First-principles data

Calculations on tetragonal CsNaMg2P2 (No. 99) with PBEsol yield a me* of 0.19 m_0.

Calculations on triclinic Zn2CdAl2Se6 (No. 1) with r2SCAN+D4 yield a me* of 0.17 m_0.

Calculations on orthorhombic Mg4Te2SSe (No. 25) with PBEsol yield a me* of 0.22 m_0.

With rVV10, we obtain for HfZr3Cl8 (R3m) a me* of 0.72 m_0.

With HSE06, we obtain for orthorhombic Ag2SnS2Te (No. 44) a me* of 0.13 m_0.

Calculations on rhombohedral Ga7AlSb8 (No. 160) with r2SCAN yield a me* of 0.03 m_0.

Calculations on Mg4SSe2Te (R3m) with r2SCAN yield a me* of 0.23 m_0.

Calculations on FrLuTe2 (P63/mmc) with HLE16 yield a me* of 0.66 m_0.